First-principles data

crystal & space group & theory & mean V–neighbor distance (5 nearest neighbors) [Å] \\
\hline
CaV2O6 & C2/m & DFT (r2SCAN) & 1.821 \\